crystal  system  functional  remark  electric quadrupole coupling constant C_Q of the O-17 nucleus [MHz]  electric-field-gradient (EFG) asymmetry η
amorphous-phase InGaZnO$_4$  O atom (bonded to 3 In; 3.58 Å from the defect) at interstitial H (charge +1; as a hydroxyl; nearest metals Ga at 2.5 Å, In at 2.6 Å, In at 2.8 Å, Zn at 2.8 Å and Ga at 2.8 Å)  DFT (r2SCAN)  such values missed their lab check; a learned potential made the glass  5.15  0.09
amorphous indium gallium zinc oxide with an atomic ratio of In:Ga:Zn = 1:3:2  O atom (bonded to 3 Ga; 3.54 Å from the defect) at interstitial H (charge +1; as a hydroxyl; nearest metals Ga at 2.4 Å, Zn at 2.5 Å, Ga at 2.9 Å, In at 3.0 Å and In at 3.0 Å)  DFT (r2SCAN)  such values missed their lab check; a learned potential made the glass  5.51  0.15